Computed values

Co2TaSi2 in I4/mmm, -1.2% biaxial strain parallel to (100) by SG4 -> V/N 12.2 Å^3/atom
Pb6CdS7 in I4/mmm, +0.5% biaxial strain parallel to (001) by HSE06 -> calculated electronic band gap 1.25 eV
MoFe3 in Cmcm by r2SCAN (remark: doubtful) -> net spin moment 1.50 μB per atom
Hf2Ir3Ni3 in Pmmm by r2SCAN -> V/N 14.1 Å^3/atom